First-principles data

DFT-r2SCAN gives Hf3Zr3NbN8 (R-3m) a near-Fermi-level density of states (DOS, window half-width ≈ 0.4 eV) of 0.305 states/eV per atom.
rev-vdW-DF2 predicts that the point defect Sn<sub>Sb</sub> in tetragonal Sr<sub>2</sub>Ti<sub>2</sub>Sb<sub>2</sub>OF<sub>2</sub> (I4/mmm) (1 in 8) has a near-Fermi-level density of states (DOS, window half-width ≈ 0.4 eV) of 0.350 states/eV per atom.
HISS predicts that triclinic CsHg (P-1) has a near-Fermi-level density of states (DOS, window half-width ≈ 0.4 eV) of 0.612 states/eV per atom.
HSE03 gives Ta2Mo2SSe6I (Cm) (far pair) (remark: doubtful: the average over energy may be far from the value at the Fermi level itself, and can even change the other way) a near-Fermi-level density of states (DOS, window half-width ≈ 0.4 eV) of 0.303 states/eV per atom.